First-principles data

gaseous AlI2, name: aluminium diiodide / ωB97M-V//ωB97X-D3(BJ) / energy change of the cation on relaxation from the neutral geometry: -0.85 eV / ΔE_relax (anion, neutral geometry → anion geometry): -0.68 eV
Ga-substituted AlN in the layered hexagonal phase, kept flat, with Ga at 50% cation-site occupancy, σ = 0, single SQS configuration, Al24Ga24N48 / HSE06 on r²SCAN+rVV10 geometries (remark: not checked against measurements) / valence-band maximum relative to that of the wurtzite phase, aligned at the anions: 0.89 eV / conduction-band offset relative to the wurtzite phase, aligned at the anions: 0.14 eV
180° polarization domain wall on (11-20) in wurtzite-structure Al0.917Ga0.083N, {11-20} inversion domain boundary, 240 sites, one random draw of the alloy disorder / r²SCAN+rVV10 / average aluminum bond length within a domain: 1.890 Å / average gallium bond length within a domain: 1.941 Å / d_mean(Al) at the domain wall: 1.883 Å / d_mean(Ga) at the domain wall: 1.935 Å
3-atom W cluster on chlorinated monoclinic HfO2(-111), with 2.3 terminal Cl and 6.9 bridging Cl per nm², most stable structure found, including reactions with the surface / rev-vdW-DF2 (remark: the same calculation in r2SCAN+rVV10 missed its lab check; it reacts with the surface, and a lower structure may well be missing) / ΔE per atom relative to bulk metal: 3.22 eV / E_bind per atom, free-atom reference (positive = stable): 5.51 eV